Computed values

Q: What does rev-vdW-DF2 give for the elementary step *CoCl → *Co + *Cl on Co(0001) (remark: this method missed its lab check; the saddle has no imaginary mode on a rigid slab)?
A: The activation barrier from the adsorbed reactant is 0.14 eV.

Task: estimate the rev-vdW-DF2 result for the reaction (CH3)2NNH2* → N(CH3)2* + NH2* on Mo(110) (remark: this method missed its lab check).
Answer: activation barrier from the adsorbed reactant 0.34 eV and energy of the transition state relative to the gas-phase reactant -1.44 eV

Task: estimate the RPBE//rev-vdW-DF2 result for the elementary step CH3CN* + * → CH2CN* + H* on Ni(111).
Answer: activation barrier from the adsorbed reactant 1.11 eV and energy of the transition state relative to the gas-phase reactant 0.57 eV

Q: What does optB88-vdW//rev-vdW-DF2 give for cleavage of Ir(CH2CHCH2)(CH2CCH2)* into Ir(CH2CHCH2)* and CH2CCH2* on IrSi(011) terminated by Si (axis convention b < a < c) (remark: the same calculation in rev-vdW-DF2 missed its lab check)?
A: The activation barrier from the adsorbed reactant is 0.81 eV.

Q: What does optB88-vdW//rev-vdW-DF2 give for the reaction NO* → N* + O* on Rh(211) (remark: the same calculation in rev-vdW-DF2 missed its lab check)?
A: The activation barrier from the adsorbed reactant is 0.59 eV.

Q: What does optB88-vdW//rev-vdW-DF2 give for the elementary step CH2ICHO* + * → CH2ICO* + H* on Ru(0001) (remark: the same calculation in rev-vdW-DF2 missed its lab check; a reactant or product has no intact minimum; further bonds break past the saddle)?
A: The activation barrier from the adsorbed reactant is 0.19 eV and the energy of the transition state relative to the gas-phase reactant is -1.86 eV.

Q: What does RPBE//rev-vdW-DF2 give for the reaction Mo(N(CH3)2)4* → Mo(N(CH3)2)3* + N(CH3)2* on Si-terminated tetragonal MoSi2(112) precovered with 3.6 N(CH3)2 per nm² (1.65 nm² surface supercell) (remark: DFT didn't follow the whole path; the reactant is unbound in this method, so this means little)?
A: The activation barrier from the adsorbed reactant is 6.80 eV.

Task: estimate the rev-vdW-DF2 result for the reaction SiF2I* → SiF2* + I* on Ni/Si-terminated NiSi(010) (axes b < a < c) (remark: this method missed its lab check).
Answer: activation barrier from the adsorbed reactant 0.20 eV

Q: What does RPBE//rev-vdW-DF2 give for the elementary step *BF → *B + *F on Ir(111)?
A: The activation barrier from the adsorbed reactant is 2.81 eV.

Task: estimate the optB88-vdW//rev-vdW-DF2 result for the reaction SiHI2* → SiHI* + I* on Si-terminated MnP-type RhSi(011) (axes b < a < c) (remark: the same calculation in rev-vdW-DF2 missed its lab check).
Answer: activation barrier from the adsorbed reactant 0.01 eV

Task: estimate the RPBE//rev-vdW-DF2 result for the reaction AlHI2* → AlHI* + I* on Al-terminated θ-CuAl2(001) (remark: the top lies below the separated reactants or products).
Answer: activation barrier from the adsorbed reactant 0.06 eV and energy of the transition state relative to the gas-phase reactant -1.20 eV

Q: What does r2SCAN+rVV10//rev-vdW-DF2 give for the elementary step SiHCH3* + * → CH3* + SiH* on Si-terminated NbSi2(10-12) (remark: the same calculation in rev-vdW-DF2 missed its lab check)?
A: The activation barrier from the adsorbed reactant is 1.16 eV.